the reactant complex of the gas-phase protolysis Ta(OH)2F3 + H2O → Ta(OH)3F2 + HF, singlet / ωB97X-D3(BJ) / Ta-F distance (bond that the reaction breaks) 1.91 Å / Ta-F Mayer bond order (bond that the reaction breaks) 0.96 / H-O distance (bond that the reaction breaks) 0.97 Å / H-O Mayer bond order (bond that the reaction breaks) 0.96 / Ta-O distance (bond that the reaction forms) 2.32 Å / Ta-O Mayer bond order (bond that the reaction forms) 0.33